First-principles data

Q: What does vdW-DF-C09 give for trigonal BaRuGeO$_6$ in P312, #149?
A: The electronic density of states near the Fermi level (within about 0.2 eV) is 0.700 states/eV per atom and the maximum site-projected spin moment is 0.001 μB.